Simulation summary

Within MACE-MPA-0 (machine-learned potential), LaAlB2O6 (space group R-3) is found to have a shear modulus (Hill average) of 58.07 GPa, a Young's modulus (Hill average) of 154.4 GPa, an elastic constant C11 of 310.3 GPa, an elastic constant C12 of 112.9 GPa, an elastic constant C13 of 96.75 GPa and an elastic constant C33 of 179.2 GPa.
Within r2SCAN, tetragonal TaNbVO₆ (space group P4₂nm, No. 102) (FM) is found to have a net moment of 0.33 μB/atom.
orthorhombic In₃AgAu₃Sb₂ (space group C222₁, No. 20) was studied in r2SCAN, where its density of states within about 0.4 eV of the Fermi level equals 0.332 states/eV per atom and its energy relative to the I-4m2 order equals -4.188 meV/atom.
Within MACE-MPA-0 (machine-learned potential), tetragonal Mg₃Au₄Mn (space group I4/mmm, No. 139) is found to have a volume of 17.6 Å³/atom.
LiLa2NbO6 (space group P21/c) (-2.4% biaxial strain in the (001) plane) was studied in HSE06, where its calculated band gap equals 5.25 eV.
monoclinic MnCr₂ (space group C2/m, No. 12) (-3% isotropic strain within the (010) plane) was studied in r2SCAN, where its volume equals 10.6 Å³/atom.
Within SOGGA, PdTl6 (space group P4/mmm) (on the lattice of PdIn6) is found to have a density of states within about 0.2 eV of the Fermi level of 0.503 states/eV per atom.
monoclinic CoZr₄Se₈ (space group C2/m, No. 12) was studied in PET-OMat-S (machine-learned potential), where its bulk modulus equals 49 GPa.
Within PBEsol, monoclinic Sn₆S₂PoTe₃ (space group C2/m, No. 12) (under uniaxial strain of +0.75% in the [010] direction) is found to have a reflectance at 589 nm of 72.41 %, a refractive index at 589 nm of 3.559, an extinction coefficient at 589 nm of 5.551, a refractive index at 193 nm of 1.264 and an extinction coefficient at 193 nm of 1.953.
tetragonal Al₂HgPo₄ (space group I4̄, No. 82) was studied in PBEsol, where its calculated smallest direct gap equals 0.218 eV.
Within r2SCAN, monoclinic AgLa₄S₇ (space group C2/m, No. 12) is found to have a mean distance from the S site to its first shell of neighbours of 2.797 Å.
Within r2SCAN, hexagonal In₃Co₃Pd₂ (space group P6̄2m, No. 189) (same cell size and shape as Pd₂Au₃In₃) is found to have a net moment of 0.71 μB/atom.
monoclinic Si₂H₄O₂SSe (space group Pc, No. 7) was studied in rVV10, where its hole mass (harmonic mean over directions) equals 4.477 m_e.
Within r2SCAN, hexagonal Ir₂Mo (space group P6/mmm, No. 191) (same cell size and shape as MoNi₂) is found to have a density of states within about 0.2 eV of the Fermi level of 0.661 states/eV per atom.
hexagonal Au₅Pt (space group P6̄2m, No. 189) (under uniaxial strain of -2% in the [11̄00] direction) was studied in EAM (force field), where its volume equals 17.4 Å³/atom.
hexagonal SnSc₃O₂ (space group P6₃/mmc, No. 194) (same cell size and shape as Sc₃SnN₂) was studied in PBEsol, where its bulk modulus equals 120 GPa.